DFT results

r²SCAN+rVV10 run on free-standing HfO2 slab (parent phase: tetragonal P42/nmc, orientation: (101), cation layers: 6), indexed on a 3.6 × 3.6 × 5.2 Å cell, bare, doped with 1 Al for Hf and 1 interstitial H per 45 Å² cell, dopants in the outermost cation layer (remark: this method missed its lab check; includes the doped film's leaving its phase; the doped film is only metastable with the dopants in the middle) finished: segregation energy from the film's middle (negative if favorable) = -2.259 eV per Al
PBEsol on r²SCAN+rVV10 geometries run on substrate-free ZrO2 film with a thickness of 6 cation layers, cut parallel to the (100) plane of the polar Pca21 crystal, polar axis c, 1×2 cell, bare, doped with 1 Al for Zr and 1 interstitial H per 51 Å² cell, dopants in the second cation layer (remark: the same calculation in r2SCAN+rVV10 missed its lab check; the doped film is only metastable; the doped film is only metastable with the dopants in the middle) finished: segregation energy from the film's middle (negative if favorable) = -0.336 eV per Al